DFT results

## Ac2Si2O7 (Pnma)
r2SCAN meta-GGA results
heat of formation: -3.51 eV per atom

## BaPt3Ge2 (P6/mmm), (10-11) surface plane
r2SCAN meta-GGA results
vacuum work function: 3.36 eV